Calculated properties

According to r²SCAN+SOC, Ba2CN2I2 (010) in C2/m (film 9.5 angstroms in thickness) has an electron affinity of 1.5 eV.

According to HSE06, intermetallic Ni5CuAl4 in P4/mmm has a calculated band-gap energy of 0.0 eV.

According to HSE03, the (100) face of gallium aluminum arsenide Ga3Al2As5 in I-4m2 (film 4.0 angstroms in thickness) has a calculated Eg^dir of 2.331 eV. Experimentally, Al0.40Ga0.60As (alloy, F-43m) has a band gap of 1.92 eV (film, 296 K, band-edge photoluminescence peak energy, composition by AES).

According to r²SCAN, α-gadolinium(III) sulfide (001) (film 7.5 angstroms in thickness) has an ionization potential (IP) of 7.0 eV.

According to PBEsol, a neutral zinc-site vacancy in intermetallic Hf2Fe2Zn in P4/mbm (supercell size: 30 atoms) has a density of states within about 0.4 eV of the Fermi energy of 0.988 states/eV per atom, a spin polarization P close to the Fermi level of -2.35 %, a net spin magnetisation per cell of 1.102 Bohr magnetons and a max. atomic spin moment ms of 0.191 Bohr magnetons.

According to LDA, Sc4CNO2 in I4/mmm has a density of states within about 0.4 eV of the Fermi energy of 0.205 states/eV per atom.

According to r²SCAN, intermetallic La2NiGa10 (101) in I4/mmm (film 12.7 angstroms in thickness) has an average nearest-neighbour interatomic distance of 2.606 Å, a geometric slab thickness excluding atomic radii of 12.30 Å and a smallest interatomic separation of 2.356 Å.

According to HSE06, the (110) surface of Zr2NbBi in P4/mmm (15.5 Å film) has a density of states within about 0.2 eV of the Fermi energy of 0.560 states/eV per atom.

At the PBEsol level, a neutral calcium antisite on the strontium site in intermetallic SrCa2LaIr in P4/mmm (supercell size: 30 atoms) shows a density of states within about 0.4 eV of the Fermi energy of 0.738 states/eV per atom.

At the AM05 level, intermetallic Ca5Pt2 (001) in C2/c (film 11.2 angstroms in thickness) shows an electron work function of 2.1 eV.

At the BEEF-vdW level, cadmium replacing tin in intermetallic Y4Zn3Sn in R-3m (doped with 14.3% cadmium) shows a density of states within about 0.4 eV of the Fermi energy of 0.751 states/eV per atom.

According to r²SCAN+rVV10, the (100) surface of Sr2MnTeO6 in I4/m (8.4 Å film) (remark: not the ground state) has a max. atomic spin moment ms of 3.308 Bohr magnetons.

According to r²SCAN, bromine replacing sulfur in Zr3N2S in P63/mmc (substituted fraction x = 1/6) has a unit-cell parameter a of 3.292 Å, a lattice constant c of 17.86 Å, a mean distance between the dopant and its 6 nearest neighbours of 2.763 Å and a volume change per atom of 1.055 %.

At the LDA level, Hg3ZnSe4 in I-42m shows a mean atomic volume of 26 Å3/atom.

At the r²SCAN level, the (10-10) face of cobalt platinum fluoride CoPtF6 in R-3 (film 7.2 angstroms in thickness) shows a net spin moment of 0.5 μ_B/atom.

According to SevenNet-l3i5 (machine-learned potential), Y3Zn2Ga in C2/m has a mean atomic volume of 23 Å3/atom.